compound & space group & method & result \\
\hline
Na10TaW2SbS16 & I-4 & DFT-HSE06 & calculated smallest direct band-gap energy E_g,dir 2.60 eV \\
LiMgInTe3 (lithium magnesium indium telluride) & C222_1 & HSE06+D3 & ΔH_f -0.79 eV per atom \\